DFT results

hybrid DFT (HSE06) run on CuIn₂LaSi (Imm2) finished: density of electronic states g(E) within roughly 0.2 eV on either side of the Fermi level = 0.392 states/eV per atom
MN15-L run on Al₃As₂GaN₂ (Cmm2) finished: density of electronic states g(E) within roughly 0.2 eV on either side of the Fermi level = 0.122 states/eV per atom